α-aluminum oxide (R3̄c), Cu(Al) center, zero charge, 2 unpaired e⁻, directional avg.
functional: r²SCAN + T-matrix and Boltzmann transport
remark: this method missed its lab check; leaves out scattering by the defect's spin or reorientation
threshold defect concentration (lowering the lattice thermal conductivity at 300 K by 10%): 7.6e+19 cm⁻³